According to r²SCAN, Sr2Ir4Ga3Sn (P-4m2) has a formation energy of -0.58 eV/atom.
According to r2SCAN+rVV10, LiIBr5 (P-1) has a shortest Br–Br distance of 2.45 Å, a dNN(Li–Br) of 2.56 Å and a dNN(I–Br) of 2.58 Å.
According to r2SCAN+rVV10, FrRb3At4 (Cmmm) has an occupation n_4p per Rb atom of 6.0, a barycentre of the filled part of the Rb 4p band referenced to the valence band edge Ev of -9.87 eV, an occupation n_6p per At atom of 5.7 and a barycentre of the filled part of the At 6p band referenced to the valence band edge Ev of -0.47 eV.
According to r²SCAN, Rh2Ti4S9 (P-3c1) has an interband imaginary permittivity ε″ at 0.5 eV of 69, an interband imaginary permittivity ε″ at 0.75 eV of 38, an interband imaginary permittivity ε″ at 1 eV of 19, an interband imaginary permittivity ε″ at 1.25 eV of 16, an interband imaginary permittivity ε″ at 1.5 eV of 15 and an interband imaginary permittivity ε″ at 2 eV of 11.
According to r²SCAN, NaLi2VS4 (I-42m) has an average net Bader charge per Na atom of 0.87 e, an average net Bader charge per Li atom of 0.89 e, an average net Bader charge per V atom of 1.66 e and an average net Bader charge per S atom of -1.08 e.
According to r²SCAN, Pt3Sn2Bi (Cmcm) has a dNN(Pt–Sn) of 2.72 Å, a shortest Pt–Pt distance of 2.76 Å and a dNN(Pt–Bi) of 2.81 Å.
According to r²SCAN, Ba2Au3Al5 (Ibam) has a C11 of 92.9 GPa, a C12 of 58.6 GPa, a C13 of 56.0 GPa, a C22 of 90.5 GPa, a C23 of 50.3 GPa and a C33 of 95.8 GPa.
At the r²SCAN level, Sc6GaP2S3 (C2/m) shows a volume-normalized absorption cross section of a small nanosphere in water (400–700 nm) of 20 μm²/μm³ and a volume-normalized absorption cross section of a small nanosphere in water (700–1350 nm) of 9.5 μm²/μm³.
According to r2SCAN+U, RbZn2NpCl8 (R-3) has a formation energy of -1.85 eV/atom.
According to r²SCAN, ZrVW (Imma) has a worst-axis ρ0λ of 13.1 ×10⁻¹⁶ Ω m².
At the r²SCAN level, Cu2InAlS4 (I-42m) shows a K/μ of 2.55, a compressional wave velocity of 5.45 km s⁻¹, a shear wave velocity of 2.76 km s⁻¹, a mean sound velocity vm of 3.10 km s⁻¹, a θ_Debye of 342 K and a minimum lattice contribution to the thermal conductivity of 0.84 W/(m·K).
According to r2SCAN+rVV10, AgInGeSe4 (I-4) has a C16 of 1.3 GPa.